Y2ScRh3(110) [P4/mmm] (9.3 Å slab) was studied in r2SCAN, where its specific surface energy equals 1.44 J/m2.

The point defect N_i× in Ag5Cu4 [P-3m1] (periodic cell with 36 atoms) was studied in LDA, where its DOS within ~0.4 eV of EF equals 0.282 states/eV per atom.

IrCu [C2/m] was studied in PBEsol, where its DOS within ~0.2 eV of EF equals 1.083 states/eV per atom, its isotropic shear modulus μ (Hill approximation) equals 95.96 GPa, its Hill Young's modulus EH equals 255.8 GPa, its ν (Hill average) equals 0.333, its polycrystalline longitudinal sound velocity equals 4.834 km/s and its S-wave velocity of the polycrystalline material equals 2.418 km/s.

Within r2SCAN+SOC, the point defect Pd_Au in Au2Cu13 [P-1] (1 of 4 replaced) is found to have a DOS within ~0.4 eV of EF of 0.290 states/eV per atom.

The point defect Bi_Ag× (site 2 of 3) in Ba2Ag4Sn3Bi [P-4m2] (30-atom cell, chemical potentials of the pure elements) was studied in r2SCAN+SOC (remark: doubtful: it includes the strain energy of another functional's geometry), where its energy of formation equals 0.10 eV.

The point defect Sb_Te (8-fold site) in Tl4PbTe3 [I4/mcm] (1 of 12 replaced) was studied in HSE06 (remark: doubtful: it includes the strain energy of another functional's geometry), where its substitution energy E_sub equals 1.53 eV.

Within TASK, a neutral Si vacancy in Ca2Ir3Si [R-3m] (24-atom cell) is found to have a DOS within ~0.4 eV of EF of 0.537 states/eV per atom.

The point defect Sc_Ti (site 2 of 3) in MgTi5Ni6 [C2/m] (1 of 10 replaced) was studied in rVV10 (remark: doubtful: it includes the strain energy of another functional's geometry), where its substitution energy E_sub equals -0.17 eV.

Within r2SCAN, Zn8Se3Te5 [P3m1] is found to have a cell parameter a of 4.201 Å and a unit-cell parameter c of 27.61 Å.

Co3Ni4Al7 [Pm] was studied in r2SCAN, where its DOS within ~0.4 eV of EF equals 0.515 states/eV per atom.

Within PBEsol, Fr2Ni3Te4(110) [Fmmm] (5.7 Å slab) is found to have a WF of 2.91 eV.

The point defect V_Hg× (site 1 of 3) in Hg4Se3Te [Pmn2_1] (32-atom cell, chemical potentials of the pure elements) was studied in rMS-RPBEl (remark: doubtful: it includes the strain energy of another functional's geometry), where its energy of formation equals 1.78 eV.

Within WC, BeZnS2(100) [Pna2_1] (15.5 Å slab) is found to have a computed electronic band gap of 3.13 eV.

Within HLE16, the point defect Pb_In in InGaAl2P4 [Amm2] (1 of 4 replaced) is found to have a computed largest energy gap near the Fermi level of 1.105 eV and a computed electronic gap between occupied and empty levels of 0.000 eV.

A (001) film of Sr2NF (about 13 Å thick, with Cl for the outermost F) was studied in PBEsol, where its electron affinity equals 1.99 eV.

CaScAu4(101) [P4/mmm] (13.3 Å slab) was studied in HSE06, where its WF equals 4.15 eV.

Within rev-vdW-DF2, SrCaAuSi3 [Fmmm] is found to have a DOS within ~0.4 eV of EF of 0.210 states/eV per atom.

La2ScRh4Ge3 [C222] was studied in r2SCAN, where its DOS within ~0.4 eV of EF equals 0.572 states/eV per atom.

The point defect Cd_Mg (site 1 of 3) in Mg3Zr2Ga3 [Pmmm] (1 of 12 replaced) was studied in MACE-MPA-0 (machine-learned potential), where its substitution energy E_sub equals 0.02 eV.

InGa2AsSb2 [Cm] was studied in HSEsol, where its computed lowest direct bandgap equals 0.250 eV.

Sr4SbAsBr2 [I-4m2] was studied in SOGGA, where its average electron effective mass equals 0.35 m₀.

Within HSE06, the point defect W_Se× (site 1 of 2) in NbW4S8Se2 [Cm] (30-atom cell, chemical potentials of the pure elements) (remark: doubtful: it includes the strain energy of another functional's geometry) is found to have an energy of formation of 5.40 eV.

Within vdW-DF-C09, the point defect As_Se (site 3 of 10) in a sheet of Hf2Sn2PtSe10 (10% As doping) is found to have a WF of 5.74 eV.

A neutral Te-on-W antisite (site 2 of 2) in W2CrSe4Te2 [P3m1] (36-atom cell, from the pure elements) was studied in rVV10 (remark: doubtful: the cell isn't fully relaxed), where its energy of formation equals 4.49 eV.

V3TeSe [Cmcm] was studied in vdW-DF3-opt2 (remark: doubtful: it includes the strain energy of another functional's geometry), where its enthalpy of formation equals -0.37 eV atom⁻¹.

Within r2SCAN, the point defect V_S× (site 1 of 3) in TiSn3S7Se [R3m] (24-atom cell, chemical potentials of the pure elements) is found to have an energy of formation of 1.33 eV.

Within r2SCAN, C substituting for B in Pt3B2 [R-3c] (1 in 16) is found to have a DOS within ~0.4 eV of EF of 0.166 states/eV per atom.

Within PBEsol, Zn substituting for Ga (site 3 of 5) in Ga5N3P2 [R3m] (1 in 15) is found to have a cell parameter a of 3.402 Å, a unit-cell parameter c of 43.10 Å, a mean shortest interatomic distance from the doping site of 1.932 Å and a relative change in mean atomic volume of -1.229 %.

Within PBEsol, Ti12Ir2CuNi [Fm-3] is found to have a V/N of 15.0 Å^3/atom.

Within HISS+SOC, a two-dimensional crystal of PdTeO3 [P2_1/m] (2-layer) is found to have a computed lowest direct bandgap of 3.705 eV and a directionally averaged hole effective mass (harmonic mean) of 1.379 m₀.

Within r2SCAN, the point defect N_O (3-fold site) in ScIn2AlO6 [C2/m] (1 of 24 replaced) is found to have a net spin magnetisation per cell of 1 μB and a largest atomic spin magnetic moment of 0.720 μB.

The (0001) surface of AgAl [P63/m] (9.4 Å film) was studied in PET-OMAD-S (machine-learned potential), where its specific surface energy equals 0.82 J/m2.